A Zn atom (bonded to 3 O at 1.87 to 1.93 Å) in amorphous InGaZnO4 with a low mass density of 5.53 g cm⁻³ (no defects, quench #3) was studied in r²SCAN (remark: such values missed their lab check; a learned potential made the glass), where its ⁶⁷Zn NMR quadrupolar coupling parameter C_Q equals 52.8 MHz and its asymmetry parameter η of the electric field gradient tensor equals 0.32.